Simulation summary

At the DD-PBE0 level, interstitial hydrogen in amorphous tin zinc oxide (Sn:Zn = 1:1) (remark: a learned potential made the glass; not checked against measurements; some of its traps are shallow in r2SCAN, and may ionise in a larger cell) shows a site-to-site standard deviation of the energy difference between the OH configuration with two adjacent trapped electrons and the hydride configuration (q = -1) of 0.33 eV.